First-principles data

## Cs2Se (Fdd2)
DFT-HSE06 results
calculated minimum direct band gap: 3.06 eV
calculated Eg (with SOC): 2.73 eV